First-principles data

(112̄0)-oriented ordered Hg₀.₂Zn₀.₈Se₀.₂Te₀.₈ surface (R3m, no. 160), film thickness 6.4 Å by PET-OMat-S+D3(BJ) (machine-learned potential) -> surface energy 0.39 J/m^2
ZrSe2Cl2, F substituting for Cl in a sheet, 25% F by WC -> EA 4.32 eV
Sr2IrN2 (I4/mmm), neutral Ir vacancy, 25-atom cell by r2SCAN+SOC -> electronic DOS in a window of about ±0.4 eV centered on the Fermi energy 0.430 states/eV per atom
(010)-oriented Ba₂ThAg₂Se₅ surface (C2/m, no. 12), film thickness 4.3 Å by MS1 -> computed bandgap energy 2.32 eV
(110)-oriented Y₄ScCu₅ surface (P4/mmm, no. 123), film thickness 9.6 Å by GGA-PBEsol -> work function Φ 3.28 eV
(110)-oriented SnAu surface (Pm3̄m, no. 221), film thickness 7.4 Å by PET-MAD-S 1.6 (machine-learned potential) -> surface energy 0.46 J/m^2
BaGeTe₃ (P1̄, no. 2) by r²SCAN (remark: doubtful: it relaxed to a cell whose proportions differ from the given one's by over 8%) -> hole effective mass (harmonic mean over directions) 0.346 m0
K₂MnI₅Cl (I4mm, no. 107) by DFT-LDA -> computed bandgap energy 0.00 eV
Cr₂AgSe₄ (I4₁/amd, no. 141) by GGA-PBEsol -> unit-cell parameter a 7.434 Å, lattice parameter c 10.50 Å
V8Au2AlSiB4 (Imm2) by MACE-MPA-0 (machine-learned potential) -> E_form -0.25 eV/atom
NaAlSe₂ (C2/m, no. 12), neutral vacancy on the Se sublattice (3-fold site), 32 atoms per supercell, pure elements as reference by PET-OMat-S (machine-learned potential) -> E_f 3.20 eV
LaAgOSe (P4/nmm, no. 129), neutral vacancy on the La sublattice, 32 atoms per supercell, pure elements as reference by r²SCAN -> E_f 10.67 eV
CoNi5 (P2/m) by PBEsol+SOC -> net magnetization 0.78 Bohr magnetons per atom
GaAlNP (Pmc21), C substituting for N, 1 in 8 by HSE (remark: doubtful: it includes the strain energy of another functional's geometry) -> substitution energy 2.89 eV
(112̄0)-oriented LaYBi₂ surface (R3̄m, no. 166), film thickness 6.8 Å by GGA-PBEsol -> surface energy 1.04 J/m^2
TaRhCo₄ (F4̄3m, no. 216), Hf substitutional on Ta, 1 out of 4 by r2SCAN+rVV10 -> electronic DOS in a window of about ±0.4 eV centered on the Fermi energy 1.013 states/eV per atom, spin polarization near E_F -58.42 %, net spin magnetization integrated over the cell 28.42 μB, max. atomic spin moment m_s 1.859 μB
Sc₅GeS₄, thin (110)-oriented layer, ~12 Å thick ({210} of the parent cubic lattice), outermost Sc replaced by Lu by HSE -> electronic DOS in a window of about ±0.2 eV centered on the Fermi energy 0.379 states/eV per atom
(110)-oriented Ti₃FeRh₂ surface (P4/mmm, no. 123), film thickness 4.1 Å by HISS -> computed bandgap energy 0.00 eV
HfTi₅C₃ (C2/m, no. 12), neutral vacancy on the Ti sublattice (site 3 of 4), 36-atom supercell by HSE -> electronic DOS in a window of about ±0.4 eV centered on the Fermi energy 0.449 states/eV per atom
Ni2CuSb (Fm-3m) by HSE -> computed bandgap energy 0.00 eV
Ni₂Ge (P6₃/mmc, no. 194), Zr substitutional on Ni (14-fold site), 1 out of 24 by HSE03 -> electronic DOS in a window of about ±0.4 eV centered on the Fermi energy 0.393 states/eV per atom
(101̄0)-oriented RuIr₃ surface (P6₃/mmc, no. 194), film thickness 9.4 Å by HSE -> computed bandgap energy 0.00 eV
YAg₇Al₅ (C2, no. 5), neutral vacancy on the Ag sublattice (next to 5 Ag, 5 Al and 2 Y), 26 atoms per supercell, pure elements as reference by r²SCAN -> E_f 0.97 eV
CaCoNi2Ga4 (R-3m) by HSE12s -> electronic DOS in a window of about ±0.2 eV centered on the Fermi energy 0.406 states/eV per atom
(001)-oriented Sb₅Se₈ surface (F4̄3m, no. 216), film thickness 17.5 Å by r²SCAN (remark: doubtful: the cells may differ in a second way, such as a distortion that only some of them made, so their differences needn't come from the stated change) -> electronic DOS in a window of about ±0.2 eV centered on the Fermi energy 0.218 states/eV per atom
CdAl2S3Se (P1), neutral Al interstitial, 35-atom cell by r2SCAN+D4 -> computed widest band gap in the vicinity of the Fermi level 1.115 eV, computed HOMO-LUMO energy gap ΔE_HL 0.433 eV
(010)-oriented SrPtIn surface (Pnma, no. 62), film thickness 4.5 Å by TM (remark: doubtful) -> electronic DOS in a window of about ±0.2 eV centered on the Fermi energy 0.410 states/eV per atom
AuAg (P3̄m1, no. 164), neutral Ar at an interstitial site, 36-atom supercell by N12 (remark: doubtful) -> electronic DOS in a window of about ±0.4 eV centered on the Fermi energy 0.304 states/eV per atom
wolframite-type MgMoO₄, Zr substitutional on Mo, 12.5% Zr doping by HSE -> unit-cell parameter a 4.703 Å, lattice parameter b 5.720 Å, lattice parameter c 4.928 Å, average nearest-neighbor distance at the 4-coordinate dopant site 2.026 Å, relative change in volume per atom 1.807 %
AgCu₂Zn₃ (P4/mmm, no. 123), neutral antisite Ag on the Zn sublattice (14-fold site), 24 atoms per supercell, pure elements as reference by r2SCAN+rVV10 -> E_f 0.59 eV
(010)-oriented SnGeBi₂Se₅ surface (Cm, no. 8), film thickness 5.8 Å by GGA-PBEsol -> ionization potential (IP) 4.63 eV
(100)-oriented ordered Cd₀.₅Hg₀.₅S surface (P4̄m2, no. 115), film thickness 6.2 Å by r²SCAN -> EA 4.37 eV